First-principles data

## monoclinic Na2SnSe3(20-1) in Cc, monoclinic
r2SCAN+rVV10 results
E_surf: 0.36 J m⁻²

## orthorhombic Nb14S5(101) in Pnma, orthorhombic
r2SCAN results
E_surf: 1.72 J m⁻²

## Ta2Ir3B5 in Imm2, (010) surface
r2SCAN results
E_surf: 2.85 J m⁻²

## hexagonal NdNi6Ge4(0001) in P-6m2, hexagonal, no spin
LDA results
E_surf: 1.81 J m⁻²

## pyrite-type CdSe2(511)
r2SCAN+rVV10 results
E_surf: 0.53 J m⁻²

## orthorhombic Ta4Ga2N(010) in Pbam, orthorhombic
r2SCAN results
E_surf: 2.20 J m⁻²

## hexagonal Sc5Ru3(21-32) in P63/mcm, hexagonal
r2SCAN results
remark: perhaps lowered by a distortion
E_surf: 1.45 J m⁻²

## triclinic Pd7Au4Cd(101) in P-1, triclinic
RPBE results
E_surf: 0.88 J m⁻²

## B2 RhBe(310)
r2SCAN results
E_surf: 2.53 J m⁻²

## Ga4SiC4 in P63mc, (20-21) surface
r2SCAN results
remark: may be polar
E_surf: 1.66 J m⁻²

## orthorhombic Mn2Pt5Ga(201) in Pbam, orthorhombic
r2SCAN results
E_surf: 1.62 J m⁻²

## Hf7SnO16 in P1, (01-1) surface
r2SCAN results
E_surf: 1.44 J m⁻²

## trigonal VCrGeC(10-12) in P-3m1, trigonal
r2SCAN results
E_surf: 1.99 J m⁻²

## monoclinic Ca2PtCu(100) in P21/m, monoclinic
r2SCAN results
E_surf: 0.55 J m⁻²

## monoclinic Mo3MnB4(012) in Pm, monoclinic
r2SCAN results
E_surf: 2.67 J m⁻²

## triclinic AgP15(1-11) in P-1, triclinic
r2SCAN+rVV10 results
E_surf: 0.20 J m⁻²

## orthorhombic As4Se3(010) in Pnma, orthorhombic
r2SCAN+rVV10 results
E_surf: 0.16 J m⁻²

## cubic Sr15PbCo8Nb8O48(110) in F-43m, cubic, no spin
r2SCAN+U results
E_surf: 1.76 J m⁻²

## monoclinic YAlSe3(101) in Pm, monoclinic
r2SCAN results
E_surf: 0.39 J m⁻²

## orthorhombic Lu7Pd2Te2(010) in Imm2, orthorhombic
r2SCAN results
E_surf: 0.93 J m⁻²

## cubic Lu6Al2C(110) in Fm-3m, cubic
r2SCAN+rVV10 results
E_surf: 1.60 J m⁻²

## Ca2TiWO6 in P21/c, (110) surface
r2SCAN+U+rVV10 results
E_surf: 1.57 J m⁻²

## orthorhombic Ca2Ta2O7(110) in Imma, orthorhombic
r2SCAN results
E_surf: 1.05 J m⁻²

## trigonal CsMo3Cl7(11-20) in P-31c, trigonal
r2SCAN+U+rVV10 results
E_surf: 0.22 J m⁻²